First-principles data

| Compound | Case | Functional | Remark | Total electron-impact ionization cross section Q$_{ion}$(200 eV) [Å²] | Total electron-impact ionization cross section Q$_{ion}$(500 eV) [Å²] | Total electron-impact ionization cross section Q$_{ion}$(1000 eV) [Å²] |
|---|---|---|---|---|---|---|
| gaseous [InF3]2 | name: indium trifluoride dimer | binary-encounter-Bethe (BEB) theory on G0W0 levels//ωB97X-D3(BJ) | not checked against measurements | 13.4 | 9.10 | 5.88 |
| gaseous HNC | name: hydrogen isocyanide | binary-encounter-Bethe (BEB) theory on G0W0 levels//ωB97X-D3(BJ) | not checked against measurements | 3.02 | 1.81 | 1.11 |
| gaseous B(O)H | name: hydridooxoboron | binary-encounter-Bethe (BEB) theory on G0W0 levels//ωB97X-D3(BJ) | not checked against measurements | 2.92 | 1.79 | 1.11 |
| gaseous NH2 | name: amino radical | binary-encounter-Bethe (BEB) theory on G0W0 levels//ωB97X-D3(BJ) | not checked against measurements | 2.17 | 1.30 | 0.796 |
| gaseous NbOF3 | name: trifluorooxoniobium | binary-encounter-Bethe (BEB) theory on G0W0 levels//ωB97X-D3(BJ) | not checked against measurements | 7.97 | 5.24 | 3.32 |
| gaseous ZrF4(OMe2) | name: (dimethyl ether)tetrafluorozirconium | binary-encounter-Bethe (BEB) theory on G0W0 levels//ωB97X-D3(BJ) | not checked against measurements | 13.9 | 8.87 | 5.57 |